First-principles data

Within r²SCAN, BaSrCu$_{4}$V$_{4}$O$_{16}$ in #122 is found to have a mean atomic volume of 12.6 Å3/atom.
Within r2SCAN+rVV10, As$_{2}$Se$_{2}$Cl in #2 is found to have a mean atomic volume of 29.1 Å3/atom.
CsK$_{2}$CrCl$_{8}$ in #10 was studied in r2SCAN+U+rVV10, where its mean atomic volume equals 26.1 Å3/atom.
Within r2SCAN+rVV10, FrAs$_{2}$S$_{4}$ in #2 is found to have a mean atomic volume of 27.5 Å3/atom.
Sr$_{3}$Se$_{2}$S in #71 was studied in r2SCAN+rVV10, where its mean atomic volume equals 29.3 Å3/atom.
Within r²SCAN, CaNiRh in #74 is found to have a mean atomic volume of 16.3 Å3/atom.
Within r²SCAN, Ti$_{3}$V$_{2}$P$_{3}$ in #193 is found to have a mean atomic volume of 13.5 Å3/atom.
Within r²SCAN, RuPt in #166 is found to have a mean atomic volume of 14.4 Å3/atom.
ScAgZn2 in Fm-3m was studied in r²SCAN, where its mean atomic volume equals 16.4 Å3/atom.
Within r²SCAN, YAu$_{2}$Al$_{3}$ in #191 is found to have a mean atomic volume of 18.6 Å3/atom.
YZr3Al8 in P3m1 was studied in r²SCAN, where its mean atomic volume equals 18.2 Å3/atom.
PbNi$_{2}$F$_{6}$ in #162 was studied in r2SCAN+U, where its mean atomic volume equals 14.2 Å3/atom.